Simulation summary

Q: What does DD-r2SCAN give for the La_Hf–Ta_Hf center in m-hafnium oxide (most favourable atomic arrangement for each defect charge) (remark: its two charges lie on unlike sites or axes; not checked against measurements)?
A: The transition level above valence band (+1/0) is 1.04 eV, the pressure coefficient of the transition level's height above the valence band (+1/0) is 1 meV/GPa and the pressure coefficient of the transition level's depth below the conduction band (+1/0) is 7 meV/GPa.

Q: What does HSE06 hybrid DFT give for C on Si's site next to Zn on Si's site in diamond cubic Si (Fd-3m) (in its lowest form at each charge)?
A: The transition level above valence band (-1/-2) is 0.67 eV, the pressure coefficient of the transition level's height above the valence band (-1/-2) is -5 meV/GPa and the pressure coefficient of the transition level's depth below the conduction band (-1/-2) is -13 meV/GPa.

Q: What does DD-r2SCAN give for the Ni_i defect in α-alumina (R-3c, #167) (spin magnetic moments of 2 and 1 μB in charge states +2 and +1, respectively)?
A: The transition level above valence band (+2/+1) is 6.02 eV and the transition level below conduction band (+2/+1) is 4.13 eV.

Q: What does HSE06 hybrid DFT give for Be on Ga's site next to Sc on Ga's site in wurtzite GaN (P63mc) (net spin 1 μB at charge 0 and 0 μB at charge -1)?
A: The transition level above valence band (0/-1) is 0.47 eV and the transition level below conduction band (0/-1) is 2.74 eV.